First-principles data

Calculations on N2TaW in Cmc2_1 with r²SCAN yield a formation energy per atom of -0.76 eV atom⁻¹.

With HSE, we obtain for Ag4Zn in Immm a formation energy per atom of -0.02 eV atom⁻¹.

With HSE, we obtain for ordered Ga0.8Al0.2Sb0.4As0.6 in R3m (remark: doubtful: it includes the strain energy of another functional's geometry) a formation energy per atom of -0.35 eV atom⁻¹.

Calculations on NaLiCdI4 in P2/m with GGA-PBEsol yield a formation energy per atom of -1.13 eV atom⁻¹.

With PET-OMat-S (machine-learned potential), we obtain for GaRe3 in Fm-3m a formation energy per atom of 0.24 eV atom⁻¹.

Calculations on ordered HgS0.75Te0.125Se0.125 in Pm with DFT-LDA yield a formation energy per atom of -0.24 eV atom⁻¹.

With SevenNet-0 (machine-learned potential), we obtain for KLaTi2O6 in C2/m a formation energy per atom of -3.06 eV atom⁻¹.

With HSE, we obtain for InNiSn in Ima2 a formation energy per atom of -0.17 eV atom⁻¹.

With GGA-PBEsol, we obtain for ordered KCaAs0.5P0.5 in P-4m2 a formation energy per atom of -0.65 eV atom⁻¹.

Calculations on Al4ScZr in F-43m with LAK yield a formation energy per atom of -0.59 eV atom⁻¹.

With r2SCAN+D3(BJ)-ATM, we obtain for Lu4O9Sr3 in R32 a formation energy per atom of -3.54 eV atom⁻¹.

With r²SCAN, we obtain for Bi4CaMg5 in P-3m1 a formation energy per atom of -0.51 eV atom⁻¹.

With SevenNet-l3i5 (machine-learned potential), we obtain for ordered Zr0.5Ti2.5Sn in I4/mmm a formation energy per atom of -0.30 eV atom⁻¹.

Calculations on Ba2HgP2 in I4/mmm with BLYP yield a formation energy per atom of -1.02 eV atom⁻¹.

Calculations on AlBa2BrO3 in P4/nmm with r²SCAN yield a formation energy per atom of -2.94 eV atom⁻¹.

With SCAN, we obtain for ordered YSc0.5In0.5N2 in Cmmm (remark: doubtful: it includes the strain energy of another functional's geometry) a formation energy per atom of -1.50 eV atom⁻¹.